compound, space group, case, theory, result
Br5Cs2HfI, "I4mm, no. 107", -2% biaxial strain in the (110) plane, r2SCAN, reciprocal of the direction-averaged inverse hole effective mass 0.892 m_e; E(ε) − E(0) 2.083 meV per atom; average in-plane stress (tensile positive) -0.423 GPa
Br5ClGeK2, "I4mm, no. 107", -, HSE06, theoretical band gap 2.02 eV
CFSr, "C2/m, no. 12", -3% biaxial strain in the (001) plane, HSEsol, theoretical band gap 5.05 eV
CsO2Y, "P63/mmc, no. 194", at 10 GPa, r2SCAN, C33 210.1 GPa; C44 38.51 GPa; Poisson's ratio from the Hill-averaged bulk and shear moduli 0.306; isotropic aggregate VP 5.772 km s⁻¹; aggregate shear-wave velocity VS 3.051 km s⁻¹; elastic Debye temperature θD 396.0 K